Computed values

DFT (r2SCAN) gives Ag1 Bi1 Li1 Lu1 Te4 in P2/m, #10 an energy of mixing from Li2LuBiTe4 and Ag2LuBiTe4 in the P2/m structure of -11.79 meV/atom.